r²SCAN+U+rVV10 gives MnH10C8O12 (P-1) a mean Bader charge (Mn) of 1.64 e, a mean Bader charge (H) of 0.65 e, a mean Bader charge (C) of 0.88 e and a mean Bader charge (O) of -1.27 e.
r2SCAN gives MgPtZn₄ (P6/mmm, No. 191) a computed band gap of 0.00 eV.
HSE06 predicts that Br₄CoMn (C2/m, No. 12) has a sizes of the largest moments within atomic spheres (Mn) of 4.55 μB and a sizes of the largest moments within atomic spheres (Co) of 2.69 μB.
r²SCAN+rVV10 gives La₆Sb₂Se₃Si (C2/m, No. 12) a band centre from the Fermi level (filled shells, Sb 5s) of -9.12 eV, an electrons per atom (filled shells, Sb 5p) of 3.7, a band centre from the Fermi level (filled shells, Sb 5p) of -2.26 eV, an electrons per atom (filled shells, Se 4p) of 4.5 and a band centre from the Fermi level (filled shells, Se 4p) of -4.08 eV.
r²SCAN+rVV10 shifted to the HSE06 gap gives C30H18N6 (P-1) an onset of direct absorption at 1 per μm of 2.85 eV, a computed onset above band gap of 0.00 eV, an onset of direct absorption at 10 per μm of 2.90 eV, a direct absorption at 589 nm of 0.00 per μm and an efficiency of an ideal solar cell 0.5 μm thick by direct absorption of 5.4 %.
r2SCAN gives Y5O4(SeO3)2Br3 (C2/m) a distance to the next valence band of 0.00 eV.
r²SCAN+U predicts that Ba2La2CoTe2O12 (R-3) has a volume of 13.8 Å³/atom.
r2SCAN gives CaGe₃Rh (I4mm, No. 107) a resistivity times mean free path along worst axis of 21.9 ×10⁻¹⁶ Ω m².